DFT results

Task: estimate the RPBE result for W at the Σ5 (001) twist grain boundary in bcc Mo (one solute atom per 0.99 nm²) (remark: the same calculation in r2SCAN missed its lab check).
Answer: min E_seg vs. substitutional solute in bulk Mo (E_seg < 0: segregation favored) 0.03 eV